First-principles data

* ordered ZnGeAs0.5P1.5 (space group C2, #5): a search for surface states (r²SCAN) theoretical gap at the face 0.64 eV
* tetragonal yttrium digermanate, face: (0 0 1), atoms: as cut: a search for surface states (r²SCAN) theoretical gap at the face 0.17 eV
* AgCuZnSnTe4 (space group I-4, #82), face: (0 0 1): a search for surface states (r²SCAN+rVV10) (remark: a narrow gap among heavy atoms, without spin-orbit coupling) theoretical gap at the face 0.14 eV
* iridarsenite (IrAs2) (space group P21/c), face: (0 0 1): a search for surface states (r²SCAN+rVV10) theoretical gap at the face 0.00 eV
* AgCdAlTe3 (space group C2221), face: (0 1 1): a search for surface states (r²SCAN+rVV10) theoretical gap at the face 1.45 eV
* Zn2SiO4-III (space group Pnma), face: (1 0 0), atoms: as cut: a search for surface states (r²SCAN) theoretical gap at the face 2.29 eV
* MnV2O5 (space group Cmcm): a search for surface states (r²SCAN+rVV10) (remark: may differ on a face or cut of like energy) theoretical gap at the face 0.50 eV
* ordered Mg0.75Hg0.25O (space group Pmn2_1, #31): a search for surface states (r²SCAN) theoretical gap at the face 1.55 eV
* ZnBeSi2N4 (space group Pc, #7), face: (2 1 0): a search for surface states (r²SCAN) theoretical gap at the face 2.31 eV
* rhombohedral Al4C3 (space group R-3m), face: (0 0 1), atoms: as cut: a search for surface states (r²SCAN) theoretical gap at the face 1.58 eV
* ordered PtSe0.25S0.75 (space group P-4m2, #115), face: (1 0 2), atoms: as cut: a search for surface states (r²SCAN) theoretical gap at the face 0.45 eV
* zinc-blende gallium(III) arsenide (space group F-43m, #216): a search for surface states (r²SCAN) theoretical gap at the face 0.96 eV
* CdGaSbTe (space group R3m): a search for surface states (r²SCAN) theoretical gap at the face 0.26 eV
* defect chalcopyrite ZnGa2Se4 (space group I-4), face: (1 0 2): a search for surface states (r²SCAN) theoretical gap at the face 1.42 eV